Calculations on CrMoNi₆ [P2₁/m] (2 + 2 superlattice) with PBE (remark: not the ground state) yield a mean bond length at the Mo site for 12-fold coordination of 2.548 Å and a mean bond length at the Cr site for 12-fold coordination of 2.521 Å.